{"formula": "tetragonal Na2LiH2At", "sg": "#139", "xc": "PET-MAD-S 1.6 (machine-learned potential)", "mixing enthalpy with respect to I4/mmm Na3H2At and I4/mmm Li3H2At [meV/atom]": -14.11}